Calculated properties

1. aqueous conversion of [Ce(C3H2O4)2(H2O)4] (square antiprismatic, singlet, ligand bound by 4 carboxyl O) to [Ce(C3H2O4)2(H2O)3] (capped trigonal prismatic, singlet, ligand bound by 4 carboxyl O), balanced by liquid water; ligand, in any protonation state: malonate: PBE0-D3(BJ)/SMD//B3LYP-D4 with no outer waters (remark: not checked against measurements) standard Gibbs energy change at 25 °C 0.3 kJ/mol
2. the aqueous conversion of [VF2(OH)(H2O)3] (octahedral, triplet) to [VF2(OH)(H2O)2] (trigonal bipyramidal, triplet), balanced by liquid water: ωB97M-V/SMD//B3LYP-D4 with no outer waters (remark: not checked against measurements) standard Gibbs energy change at 25 °C 6.1 kJ/mol
3. aqueous conversion of [Cu(C3H4N2)2(OH)(H2O)2]⁺ (square pyramidal, doublet, ligand bound by 2 ring N, protonated at ring N ×2) to [Cu(C3H4N2)2(OH)(H2O)]⁺ (square planar, doublet, ligand bound by 2 ring N, protonated at ring N ×2), balanced by liquid water; ligand, in any protonation state: pyrazole: r²SCAN-D4/SMD//B3LYP-D4 with no outer waters (remark: not checked against measurements) standard Gibbs energy change at 25 °C 5.1 kJ/mol
4. aqueous conversion of [Te(C6H6O7)(OH)2(H2O)] (distorted octahedral, singlet, ligand bound by 1 alcohol O and 2 carboxyl O, protonated at carboxyl O ×2) to [Te(C6H6O7)(OH)2] (square pyramidal, singlet, ligand bound by 1 alcohol O and 2 carboxyl O, protonated at carboxyl O ×2), balanced by liquid water; ligand, in any protonation state: citrate: r²SCAN-D4/SMD//B3LYP-D4 with no outer waters (remark: not checked against measurements) standard Gibbs energy change at 25 °C -16.3 kJ/mol
5. aqueous conversion of [Te(HO2)2(OH)2(H2O)] (distorted square pyramidal, singlet, ligand bound by 2 O, protonated at O ×2) to [Te(HO2)2(OH)2] (seesaw, singlet, ligand bound by 2 O, protonated at O ×2), balanced by liquid water; ligand, in any protonation state: peroxide: LC-ωPBE-D3(BJ)/SMD//B3LYP-D4 with no outer waters (remark: not checked against measurements) standard Gibbs energy change at 25 °C -9.5 kJ/mol
6. aqueous conversion of [Hf(C7H3NO4)(OH)2(H2O)2] (pentagonal bipyramidal, singlet, ligand bound by 2 carboxyl O and 1 ring N) to [Hf(C7H3NO4)(OH)2(H2O)] (octahedral, singlet, ligand bound by 2 carboxyl O and 1 ring N), balanced by liquid water; ligand, in any protonation state: dipicolinate: r²SCAN-D4/SMD//B3LYP-D4 with no outer waters (remark: not checked against measurements) standard Gibbs energy change at 25 °C 21.6 kJ/mol
7. aqueous conversion of [Ba(C2HO4)(H2O)7]⁺ (tricapped trigonal prismatic, singlet, ligand bound by 2 carboxyl O, protonated at carboxyl O) to [Ba(C2HO4)(H2O)6]⁺ (dodecahedral, singlet, ligand bound by 2 carboxyl O, protonated at carboxyl O), balanced by liquid water; ligand, in any protonation state: oxalate: ωB97M-V/SMD//B3LYP-D4 with no outer waters (remark: not checked against measurements) standard Gibbs energy change at 25 °C 3.2 kJ/mol
8. aqueous conversion of [RuO(C3H2O4)(H2O)3] (octahedral, triplet, ligand bound by 2 carboxyl O) to [Ru(C3H2O4)(OH)2(H2O)2] (octahedral, singlet, ligand bound by 2 carboxyl O), balanced by liquid water; ligand, in any protonation state: malonate: ωB97M-V/SMD//B3LYP-D4 with no outer waters (remark: not checked against measurements) standard Gibbs energy change at 25 °C 23.0 kJ/mol
9. aqueous conversion of [TiO(C2H4NO2)2(OH)]⁻ (distorted octahedral, singlet, ligand bound by 2 amine N and 2 carboxyl O) to [Ti(C2H4NO2)2(OH)3]⁻ (octahedral, singlet, ligand bound by 2 amine N and 1 carboxyl O), balanced by liquid water; ligand, in any protonation state: glycinate: PBE0-D3(BJ)/SMD//B3LYP-D4 with no outer waters (remark: not checked against measurements) standard Gibbs energy change at 25 °C 23.2 kJ/mol
10. the aqueous conversion of [Bi(H3SiO4)(OH)(H2O)5]⁺ (distorted pentagonal bipyramidal, singlet, ligand bound by 1 O, protonated at O ×3) to [Bi(H3SiO4)(OH)(H2O)4]⁺ (pentagonal pyramidal, singlet, ligand bound by 1 O, protonated at O ×3), balanced by liquid water; ligand, in any protonation state: silicate: PBE0-D3(BJ)/SMD//B3LYP-D4 with no outer waters (remark: not checked against measurements) standard Gibbs energy change at 25 °C -11.3 kJ/mol
11. aqueous conversion of [Zr(C4H5NO4)(OH)2(H2O)2] (distorted pentagonal bipyramidal, singlet, ligand bound by 1 amine N and 2 carboxyl O) to [Zr(C4H6NO4)(OH)3(H2O)2] (octahedral, singlet, ligand bound by 1 carboxyl O, protonated at amine N), balanced by liquid water; ligand, in any protonation state: L-aspartate: PBE0-D3(BJ)/SMD//B3LYP-D4 with no outer waters (remark: not checked against measurements) standard Gibbs energy change at 25 °C 11.5 kJ/mol
12. aqueous conversion of [Cr(NH3)(H2O)5]²⁺ (octahedral, quintet) to [Cr(NH3)(H2O)3]²⁺ (square planar, quintet), liquid water as the balancing species: ωB97M-V/SMD//B3LYP-D4 with no outer waters (remark: not checked against measurements) standard Gibbs energy change at 25 °C 17.2 kJ/mol
13. the aqueous conversion of [As(C4H3O6)(OH)]⁻ (trigonal pyramidal, singlet, ligand bound by 1 alcohol O and 1 carboxyl O, protonated at alcohol O) to [As(C4H3O6)(OH)(H2O)]⁻ (seesaw, singlet, ligand bound by 1 alcohol O and 1 carboxyl O, protonated at alcohol O), balanced by liquid water; ligand, in any protonation state: L-tartrate: PBE0-D3(BJ)/SMD//B3LYP-D4 with no outer waters (remark: not checked against measurements) standard Gibbs energy change at 25 °C 14.8 kJ/mol
14. the aqueous conversion of [Y(C5H7O2)(OH)(H2O)5]⁺ (square antiprismatic, singlet, ligand bound by 2 carbonyl O) to [Y(C5H7O2)(OH)(H2O)4]⁺ (pentagonal bipyramidal, singlet, ligand bound by 2 carbonyl O), balanced by liquid water; ligand, in any protonation state: acetylacetonate: PBE0-D3(BJ)/SMD//B3LYP-D4 with no outer waters (remark: not checked against measurements) standard Gibbs energy change at 25 °C -8.5 kJ/mol
15. aqueous conversion of [WF(OH)4(H2O)]⁻ (octahedral, triplet) to [WOF(OH)2]⁻ (square planar, singlet), liquid water as the balancing species: ωB97M-V/SMD//B3LYP-D4 with no outer waters (remark: not checked against measurements) standard Gibbs energy change at 25 °C 6.9 kJ/mol
16. aqueous conversion of [Fe(C6H6NO6)(H2O)2] (distorted octahedral, sextet, ligand bound by 1 amine N and 3 carboxyl O) to [Fe(C6H6NO6)(H2O)3] (capped octahedral, sextet, ligand bound by 1 amine N and 3 carboxyl O), balanced by liquid water; ligand, in any protonation state: nitrilotriacetate: ωB97M-V/SMD//B3LYP-D4 with no outer waters (remark: not checked against measurements) standard Gibbs energy change at 25 °C 8.0 kJ/mol
17. aqueous conversion of [Cu(C6H5N3)2(H2O)]⁺ (T-shaped, singlet, ligand bound by 2 ring N, protonated at ring N ×2) to [Cu(C6H5N3)2]⁺ (linear, singlet, ligand bound by 2 ring N, protonated at ring N ×2), balanced by liquid water; ligand, in any protonation state: benzotriazole: ωB97M-V/SMD//B3LYP-D4 with no outer waters (remark: not checked against measurements) standard Gibbs energy change at 25 °C -4.9 kJ/mol
18. aqueous conversion of [Ru(C3H2O4)2(H2O)2]²⁻ (octahedral, singlet, ligand bound by 4 carboxyl O) to [Ru(C3H2O4)2(H2O)3]²⁻ (octahedral, singlet, ligand bound by 3 carboxyl O), balanced by liquid water; ligand, in any protonation state: malonate: ωB97M-V/SMD//B3LYP-D4 with 12 explicit outer waters and a learned potential's vibrations (remark: not checked against measurements; unsure by about 10 kJ/mol) standard Gibbs energy change at 25 °C 9.0 kJ/mol
19. aqueous conversion of [Si(C3H2O4)2(OH)2]²⁻ (octahedral, singlet, ligand bound by 4 carboxyl O) to [Si(C3H2O4)2(OH)2]²⁻ (trigonal bipyramidal, singlet, ligand bound by 3 carboxyl O), ligand, in any protonation state: malonate: ωB97M-V/SMD//B3LYP-D4 with no outer waters (remark: not checked against measurements) standard Gibbs energy change at 25 °C 10.5 kJ/mol
20. aqueous conversion of [Ce(C6H5O7)(OH)(H2O)4] (square antiprismatic, singlet, ligand bound by 1 alcohol O and 2 carboxyl O, protonated at carboxyl O) to [Ce(C6H5O7)(OH)(H2O)3] (capped octahedral, singlet, ligand bound by 1 alcohol O and 2 carboxyl O, protonated at carboxyl O), balanced by liquid water; ligand, in any protonation state: citrate: PBE0-D3(BJ)/SMD//B3LYP-D4 with no outer waters (remark: not checked against measurements) standard Gibbs energy change at 25 °C -3.9 kJ/mol
21. the aqueous conversion of [NbO(C3H2O4)(C3H3O4)(H2O)2] (distorted pentagonal bipyramidal, singlet, ligand bound by 4 carboxyl O, protonated at carboxyl O) to [NbO(C3H2O4)(C3H3O4)(H2O)] (octahedral, singlet, ligand bound by 4 carboxyl O, protonated at carboxyl O), balanced by liquid water; ligand, in any protonation state: malonate: ωB97M-V/SMD//B3LYP-D4 with no outer waters (remark: not checked against measurements) standard Gibbs energy change at 25 °C 6.6 kJ/mol
22. aqueous conversion of [Pb(C2O4)(OH)(H2O)]⁻ (distorted seesaw, singlet, ligand bound by 2 carboxyl O) to [Pb(C2O4)(OH)]⁻ (trigonal pyramidal, singlet, ligand bound by 2 carboxyl O), balanced by liquid water; ligand, in any protonation state: oxalate: PBE0-D3(BJ)/SMD//B3LYP-D4 with no outer waters (remark: not checked against measurements) standard Gibbs energy change at 25 °C -9.6 kJ/mol
23. aqueous conversion of [Ti(SO4)(H2O)5]⁺ (octahedral, doublet, ligand bound by 1 sulfuryl O) to [Ti(HSO4)(OH)(H2O)4]⁺ (octahedral, doublet, ligand bound by 1 sulfuryl O, protonated at sulfuryl O), balanced by liquid water; ligand, in any protonation state: sulfate: r²SCAN-D4/SMD//B3LYP-D4 with no outer waters (remark: not checked against measurements) standard Gibbs energy change at 25 °C 14.0 kJ/mol
24. the aqueous conversion of [V(C4H4O6)(H2O)4]⁺ (octahedral, triplet, ligand bound by 1 alcohol O and 1 carboxyl O, protonated at alcohol O and carboxyl O) to [V(C4H4O6)(H2O)3]⁺ (octahedral, triplet, ligand bound by 1 alcohol OH and 2 carboxyl O, protonated at alcohol O and coordinated alcohol O), balanced by liquid water; ligand, in any protonation state: L-tartrate: LC-ωPBE-D3(BJ)/SMD//B3LYP-D4 with no outer waters (remark: not checked against measurements) standard Gibbs energy change at 25 °C 9.9 kJ/mol
25. aqueous conversion of [Co(NO3)(OH)(H2O)4]⁺ (octahedral, singlet, ligand bound by 1 O) to [Co(NO3)(OH)(H2O)3]⁺ (octahedral, quintet, ligand bound by 2 O), balanced by liquid water; ligand, in any protonation state: nitrate: LC-ωPBE-D3(BJ)/SMD//B3LYP-D4 with no outer waters (remark: not checked against measurements; a closed shell was kept, though an open one is lower) standard Gibbs energy change at 25 °C -9.0 kJ/mol
26. aqueous conversion of [Cd(C6H4O2)(OH)(H2O)]⁻ (roughly tetrahedral, singlet, ligand bound by 2 phenolic O) to [Cd(C6H4O2)(OH)]⁻ (trigonal planar, singlet, ligand bound by 2 phenolic O), balanced by liquid water; ligand, in any protonation state: catecholate: ωB97M-V/SMD//B3LYP-D4 with no outer waters (remark: not checked against measurements) standard Gibbs energy change at 25 °C -1.7 kJ/mol
27. aqueous conversion of [TiO(C2H4O2)(OH)2]²⁻ (distorted square pyramidal, singlet, ligand bound by 2 alcohol O) to [TiO(C2H5O2)(OH)3]²⁻ (square pyramidal, singlet, ligand bound by 1 alcohol O, protonated at alcohol O), balanced by liquid water; ligand, in any protonation state: ethylene glycol: PBE0-D3(BJ)/SMD//B3LYP-D4 with no outer waters (remark: not checked against measurements) standard Gibbs energy change at 25 °C 10.7 kJ/mol
28. aqueous conversion of [Hg(C2H4NO2)2(H2O)2] (distorted octahedral, singlet, ligand bound by 2 amine N and 2 carboxyl O) to [Hg(C2H4NO2)2(H2O)] (seesaw, singlet, ligand bound by 2 amine N and 1 carboxyl O), balanced by liquid water; ligand, in any protonation state: glycinate: PBE0-D3(BJ)/SMD//B3LYP-D4 with no outer waters (remark: not checked against measurements) standard Gibbs energy change at 25 °C -5.2 kJ/mol
29. the aqueous conversion of [Ir(C6H5N3)(OH)(H2O)4]²⁺ (octahedral, singlet, ligand bound by 1 ring N, protonated at ring N) to [Ir(C6H4N3)(H2O)5]²⁺ (octahedral, singlet, ligand bound by 1 ring N), balanced by liquid water; ligand, in any protonation state: benzotriazole: ωB97M-V/SMD//B3LYP-D4 with no outer waters (remark: not checked against measurements) standard Gibbs energy change at 25 °C 6.2 kJ/mol
30. aqueous conversion of [Ti(C3H2O4)2(OH)(H2O)]⁻ (octahedral, singlet, ligand bound by 4 carboxyl O) to [TiO(C3H2O4)(C3H3O4)]⁻ (square pyramidal, singlet, ligand bound by 4 carboxyl O, protonated at carboxyl O), balanced by liquid water; ligand, in any protonation state: malonate: ωB97M-V/SMD//B3LYP-D4 with no outer waters (remark: not checked against measurements) standard Gibbs energy change at 25 °C 19.3 kJ/mol
31. aqueous conversion of [Sc(C2HO4)(H2O)5]²⁺ (distorted pentagonal bipyramidal, singlet, ligand bound by 2 carboxyl O, protonated at carboxyl O) to [Sc(C2HO4)(H2O)6]²⁺ (square antiprismatic, singlet, ligand bound by 2 carboxyl O, protonated at carboxyl O), balanced by liquid water; ligand, in any protonation state: oxalate: LC-ωPBE-D3(BJ)/SMD//B3LYP-D4 with no outer waters (remark: not checked against measurements) standard Gibbs energy change at 25 °C 16.4 kJ/mol
32. aqueous conversion of [Cu(NH2OH)3]⁺ (trigonal planar, singlet, ligand bound by 3 amine N, protonated at O on N ×3) to [Cu(NH2OH)3]⁺ (T-shaped, singlet, ligand bound by 3 amine N, protonated at O on N ×3), ligand, in any protonation state: hydroxylamine: ωB97M-V/SMD//B3LYP-D4 with 12 explicit outer waters and a learned potential's vibrations (remark: not checked against measurements; unsure by about 10 kJ/mol; a species may have a lower form) standard Gibbs energy change at 25 °C 5.0 kJ/mol